DFT results

Within rev-vdW-DF2, F loss from SiCl$_{2}$F* to give SiCl$_{2}$* and F* on the Si-terminated (210) facet of HfSi (axis convention b < c < a) is found to have a d(F–Si) at the transition state for the bond being cleaved of 2.38 Å, a transition-state imaginary-mode wavenumber with immobile slab atoms, sign dropped of 157 1/cm, a net Bader charge on the adsorbate in the activated complex of -0.97 e and a ZPE(TS) − ZPE(reactant state) of -0.02 eV.